Calculated properties

HSE06 run on orthorhombic GaTeCl (Pnnm, No. 58) finished: calculated bandgap = 3.03 eV
PBE0 run on LuSiH4Cl3 (R-3) finished: calculated bandgap = 7.37 eV
HSE06 run on tetragonal Be4ZnSe5 (I-4, No. 82) finished: calculated bandgap = 3.59 eV
HSE06 run on tetragonal CsICl2 (caesium dichloroiodide) (P4/mmm, No. 123) finished: calculated bandgap = 2.63 eV
r²SCAN+D3 run on monoclinic CaBr2·2H2O (C2/m, No. 12) finished: calculated bandgap = 5.32 eV
HSE06 run on olivine-type dicalcium germanate finished: calculated bandgap = 5.45 eV
optB86b-vdW run on monoclinic Bi2O6NH (Cm, No. 8) finished: calculated bandgap = 2.52 eV [measured: Bi2O6NH (orthorhombic, Cmc21): optical gap 3.26 eV (powder, hydrothermal, precursor pH 5.00, UV-vis diffuse reflectance)]
HSEsol run on ScSeBr (Pmmn) finished: calculated bandgap = 2.37 eV
HSE06 run on NaMnCr3S6 (C2) finished: calculated bandgap = 1.88 eV
HSE06 run on rhombohedral CaTiO3 (calcium titanium oxide) (R-3c, No. 167) finished: calculated bandgap = 3.89 eV [measured: CaTiO3 (Pnma): band gap 3.5 eV (approximate value)]
HSE06 run on hexagonal SrBa2I6 (P-62m, No. 189) finished: calculated bandgap = 3.65 eV
r²SCAN+U run on monoclinic Cr3Fe2Cu5O10 (C2/m, No. 12) finished: calculated bandgap = 1.03 eV
PBE run on orthorhombic AuK3Si4 (Pmmn, No. 59) finished: calculated bandgap = 0.84 eV
HSE06 run on tetragonal SnCs2I2Cl4 (I4/mmm, No. 139) finished: calculated bandgap = 2.18 eV
r²SCAN+rVV10 run on tetragonal MnTe (manganese(II) telluride) (P4222, No. 93) finished: calculated bandgap = 1.47 eV [measured: MnTe (B8, P63/mmc): optical gap 1.3 eV]
HSE06 run on tetragonal BiOF (bismuth oxide fluoride) (I4/m, No. 87) finished: calculated bandgap = 4.18 eV [measured: BiOF (P4/nmm): band gap 3.64 eV]